compound & space group & system & functional & remark & surface energy σ [J m⁻²] & lab value \\
\hline
orthorhombic NaLiAl2Se4 & C222_1, no. 20 & (010) surface plane, 9.6 Å slab & r2SCAN+rVV10 & doubtful: it includes the strain energy of another functional's geometry & 1.12 & - \\
rhombohedral Si9C & R3m, no. 160 & (11-20) surface plane, 3.7 Å slab & DFT (r2SCAN) & doubtful: it includes the strain energy of another functional's geometry & 0.95 & - \\
tetragonal PtNiSi & I-4m2, no. 119 & (100) surface plane, 9.7 Å slab & SevenNet-0 (machine-learned potential) & - & 1.40 & - \\
rhombohedral Al4P3As & R3m, no. 160 & (11-20) surface plane, 5.9 Å slab & DFT (PBE) & - & 0.89 & - \\
LaH2F & P6/mmm & (11-20) surface, 4.1 Å film & DFT (PBEsol) & - & 0.52 & - \\
alpha-gallium oxide & R-3c, no. 167 & (0001) surface plane, 4.5 Å slab & DFT (r2SCAN) & - & 1.34 & - \\
L12 Pd3Fe & Pm-3m & (111) surface, 8.8 Å film & DFT (r2SCAN) & doubtful: it includes the strain energy of another functional's geometry & 1.57 & - \\
C14 HfAl2 & P6_3/mmc, no. 194 & (10-10) surface plane, 4.5 Å slab & DFT (PBEsol) & - & 1.84 & - \\
LiNbO3-type lithium tantalate & - & (11-20) surface plane, 10.4 Å slab & r2SCAN+rVV10 & - & 1.62 & - \\
B2 CoFe & - & (110) surface plane, 4.0 Å slab & EAM (force field) & - & 1.75 & - \\
tetragonal CuBiOTe & P4/nmm, no. 129 & (100) surface plane, 6.1 Å slab & DFT (PBE) & - & 0.35 & - \\
orthorhombic Ta2AsP & Imm2, no. 44 & (010) surface plane, 8.5 Å slab & DFT (PBEsol) & - & 2.89 & - \\
tetragonal BaPtSi3 & I4mm, no. 107 & (100) surface plane, 6.6 Å slab & DFT (r2SCAN) & - & 0.89 & - \\
hexagonal molybdenum mononitride & P6_3/mmc, no. 194 & (10-10) surface plane, 4.9 Å slab & DFT (PBE) & doubtful: it includes the strain energy of another functional's geometry & 2.01 & - \\
monoclinic SnGe2N4 & P2_1/m, no. 11 & (010) surface plane, 8.0 Å slab & MACE-MPA-0+D3(BJ) (machine-learned potential) & - & 1.74 & - \\
orthorhombic perovskite sodium magnesium fluoride & - & (001) surface plane, 8.0 Å slab & DFT (LDA) & doubtful: it includes the strain energy of another functional's geometry & 0.94 & - \\
monoclinic FeCo4 & C2/m, no. 12 & (100) surface plane, 10.7 Å slab & EAM (force field) & - & 2.18 & - \\
fcc aluminum & - & (001) surface plane, 22.1 Å slab & MACE-MPA-0 (machine-learned potential) & - & 1.00 & Al (Fm-3m): mean surface energy 0.98 J/m² (crystal-vapor) \\
cubic manganese sulfide & Fm-3m, no. 225 & (001) surface plane, 12.4 Å slab & DFT (PBEsol) & not the ground state; doubtful: the reference from which the result counts may be unsound & 0.46 & - \\
orthorhombic PtNiCu2 & Pmm2, no. 25 & (110) surface plane, 4.2 Å slab & MACE-MPA-0 (machine-learned potential) & - & 1.39 & - \\
ε-iron monosilicide & P2_13, no. 198 & (001) surface plane, 11.0 Å slab & DFT (PBEsol) & doubtful & 2.70 & - \\
Y2Pt2BiSb & R3m & (11-20) surface, 9.4 Å film & rVV10 & doubtful: it includes the strain energy of another functional's geometry & 1.21 & - \\
fcc copper & - & (110) surface plane, 14.2 Å slab & DFT (PBE) & - & 1.53 & Cu (Fm-3m): mean surface energy 1.7 J/m² (solid-vapor) \\
orthorhombic Sr3P4 & Fdd2, no. 43 & (010) surface plane, 4.3 Å slab & rSCAN & doubtful: it includes the strain energy of another functional's geometry & 0.60 & - \\